Cu1 Eu1 P2 Pd1 (space group I-4m2) by r²SCAN -> energy of formation -0.9 eV per atom
As1 Au1 La1 (space group P3m1) by r²SCAN -> quadrupole coupling size (As) 80.1 MHz, highest NQR line (As) 40.0 MHz
LaRhPt2Ga4 (space group R-3m) by r²SCAN -> electrons per atom (filled shells, Pt 5d) 8.9, band centre from the Fermi level (filled shells, Pt 5d) -3.89 eV, electrons per atom (filled shells, Ga 4s) 1.1, band centre from the Fermi level (filled shells, Ga 4s) -7.10 eV, electrons per atom (filled shells, Ga 4p) 2.1, band centre from the Fermi level (filled shells, Ga 4p) -3.92 eV
La5 Sb3 (space group P63/mcm) by r²SCAN+rVV10 -> resistivity times mean free path along worst axis 47.5 ×10⁻¹⁶ Ω m², spin polarisation of current 42 %
F6 K2 Pu1 Rb1 (space group P21/c) by r²SCAN shifted to the HSE06 gap -> onset of direct absorption at 1 per μm 5.76 eV, theoretical onset above band gap 2.35 eV, onset of direct absorption at 10 per μm 6.02 eV, direct absorption at 589 nm 0.00 per μm, efficiency of an ideal solar cell 0.5 μm thick by direct absorption 0.1 %
La2 Mg1 Ni4 Sb3 (space group P-4m2) by r²SCAN -> mean interband ε2 from 800 to 2500 nm 24
Ca4 Cu1 Ni3 (space group Pmm2) by r²SCAN -> elastic constant (C44) 27.5 GPa, elastic constant (C55) 26.4 GPa, elastic constant (C66) 24.7 GPa
Ba3 F1 O2 (space group Immm) by r²SCAN -> theoretical band gap 0.0 eV
In5 Ti4 Zn2 (space group P2/m) by r²SCAN -> plasma frequency 1.83 eV, rms Fermi velocity 2.84 ×10⁵ m/s, resistivity times mean free path 45.7 ×10⁻¹⁶ Ω m², lowest plasma frequency 1.38 eV, highest plasma frequency 2.38 eV, resistivity times mean free path along best axis 30.2 ×10⁻¹⁶ Ω m²
SrCaPtAg (space group Amm2) by r²SCAN -> elastic constant (C11) 75.1 GPa, elastic constant (C12) 36.7 GPa, elastic constant (C13) 43.8 GPa, elastic constant (C22) 63.8 GPa, elastic constant (C23) 28.2 GPa, elastic constant (C33) 80.1 GPa
Cl6 Fr2 In1 Tl1 (space group Fm-3m) by HSE -> theoretical band gap 3.3 eV
Ti8Co3Ag (space group P4/mmm) by r²SCAN -> volume 15 Å³ per atom